tetragonal MnCo₄Ge₆ (#121) by GGA-PBEsol => V/N 14.2 Å³ per atom
monoclinic Al₃In₉P₂Sb₁₀ (#8) by r²SCAN => V/N 31.9 Å³ per atom
orthorhombic Hf₃Co₂CuAu₂ (#40) by PET-OMat-S (machine-learned potential) => V/N 16.5 Å³ per atom
Mn5FePt2Ni8 (P-1) by MACE-MPA-0 (machine-learned potential) => V/N 12.4 Å³ per atom
La4Co3NiO10 (P-1) by HSE => V/N 12.9 Å³ per atom
CsCl-type H₄NCl (#215) by vdW-DF3-opt2 => V/N 9.2 Å³ per atom
orthorhombic SrMgZn₂F₈ (#65) by r2SCAN+D3(BJ) => V/N 12.9 Å³ per atom
Ti4CrAlN2 (P-6m2) by GGA-PBEsol => V/N 12.5 Å³ per atom
tetragonal Nb₄Cu₈AlGa₃ (#139) by BEEF-vdW => V/N 14.5 Å³ per atom
tetragonal Sc₈Fe₃RuPd₄ (#139) by r²SCAN => V/N 16.5 Å³ per atom
tetragonal Ni₄Cu₅ (#139) by PET-OMat-S (machine-learned potential) => V/N 11.3 Å³ per atom
rhombohedral CsRhSeS (#160) by HSE => V/N 23.7 Å³ per atom
K2HfH2F4 (Amm2) by r²SCAN => V/N 12.9 Å³ per atom
Pt3Ag2Cu2 (P-1) by HSE => V/N 15.0 Å³ per atom
rhombohedral LuScC₃N₆ (#146) by PET-OMAD-S (machine-learned potential) => V/N 14.1 Å³ per atom
rhombohedral Rh₂Pd₃ (#166) by r2SCAN+D3(BJ) => V/N 14.2 Å³ per atom